SrLaAuSi3 in Fmmm by DFT (r2SCAN) => interband part of Im ε(ω) at a photon energy of 0.5 eV 17, interband part of Im ε(ω) at a photon energy of 0.75 eV 16, interband part of Im ε(ω) at a photon energy of 1 eV 10, interband part of Im ε(ω) at a photon energy of 1.25 eV 13, interband part of Im ε(ω) at a photon energy of 1.5 eV 14, interband part of Im ε(ω) at a photon energy of 2 eV 17
ZrRuIrSn in I-4m2 by DFT (r2SCAN) => interband part of Im ε(ω) at a photon energy of 0.5 eV 1.1, interband part of Im ε(ω) at a photon energy of 0.75 eV 1.9, interband part of Im ε(ω) at a photon energy of 1 eV 3.3, interband part of Im ε(ω) at a photon energy of 1.25 eV 6.7, interband part of Im ε(ω) at a photon energy of 1.5 eV 12, interband part of Im ε(ω) at a photon energy of 2 eV 20
LaScMgGe2 in I-4m2, #119 by DFT (r2SCAN) => interband part of Im ε(ω) at a photon energy of 0.5 eV 49, interband part of Im ε(ω) at a photon energy of 0.75 eV 40, interband part of Im ε(ω) at a photon energy of 1 eV 19, interband part of Im ε(ω) at a photon energy of 1.25 eV 17, interband part of Im ε(ω) at a photon energy of 1.5 eV 15, interband part of Im ε(ω) at a photon energy of 2 eV 16
CaCu5-type NdIr5 by DFT (r2SCAN) => interband part of Im ε(ω) at a photon energy of 3 eV 14, interband part of Im ε(ω) at a photon energy of 5 eV 8.5
Zr3IrPd2 in Cmmm by DFT (r2SCAN) => interband part of Im ε(ω) at a photon energy of 3 eV 10, interband part of Im ε(ω) at a photon energy of 5 eV 13
C10H8Br4Cu2S8 in P2_1/c, #14 by r2SCAN+rVV10 => interband part of Im ε(ω) at a photon energy of 3 eV 2.6, interband part of Im ε(ω) at a photon energy of 5 eV 2.3
PdCu3Zn in C2/m, #12 by DFT (r2SCAN) => interband part of Im ε(ω) at a photon energy of 3 eV 6.6, interband part of Im ε(ω) at a photon energy of 5 eV 6.2
Sr2RhSi in Amm2, #38 by DFT (r2SCAN) => interband part of Im ε(ω) at a photon energy of 0.5 eV 19, interband part of Im ε(ω) at a photon energy of 0.75 eV 11, interband part of Im ε(ω) at a photon energy of 1 eV 15, interband part of Im ε(ω) at a photon energy of 1.25 eV 21, interband part of Im ε(ω) at a photon energy of 1.5 eV 19, interband part of Im ε(ω) at a photon energy of 2 eV 12
Sr2PtAu3Ge4 in P-4m2 by DFT (r2SCAN) => interband part of Im ε(ω) at a photon energy of 0.5 eV 56, interband part of Im ε(ω) at a photon energy of 0.75 eV 38, interband part of Im ε(ω) at a photon energy of 1 eV 30, interband part of Im ε(ω) at a photon energy of 1.25 eV 24, interband part of Im ε(ω) at a photon energy of 1.5 eV 14, interband part of Im ε(ω) at a photon energy of 2 eV 11
Nb2PtSe4S2 in C2/m, #12 by r2SCAN+rVV10 => interband part of Im ε(ω) at a photon energy of 0.5 eV 7.0, interband part of Im ε(ω) at a photon energy of 0.75 eV 4.0, interband part of Im ε(ω) at a photon energy of 1 eV 3.1, interband part of Im ε(ω) at a photon energy of 1.25 eV 4.3, interband part of Im ε(ω) at a photon energy of 1.5 eV 4.8, interband part of Im ε(ω) at a photon energy of 2 eV 7.1
NbCr2B4 in Immm, #71 by DFT (r2SCAN) => interband part of Im ε(ω) at a photon energy of 0.5 eV 57, interband part of Im ε(ω) at a photon energy of 0.75 eV 48, interband part of Im ε(ω) at a photon energy of 1 eV 43, interband part of Im ε(ω) at a photon energy of 1.25 eV 36, interband part of Im ε(ω) at a photon energy of 1.5 eV 30, interband part of Im ε(ω) at a photon energy of 2 eV 21
TiPt9Zn2 in P4/mmm, #123 by DFT (r2SCAN) => interband part of Im ε(ω) at a photon energy of 0.5 eV 34, interband part of Im ε(ω) at a photon energy of 0.75 eV 40, interband part of Im ε(ω) at a photon energy of 1 eV 45, interband part of Im ε(ω) at a photon energy of 1.25 eV 35, interband part of Im ε(ω) at a photon energy of 1.5 eV 35, interband part of Im ε(ω) at a photon energy of 2 eV 47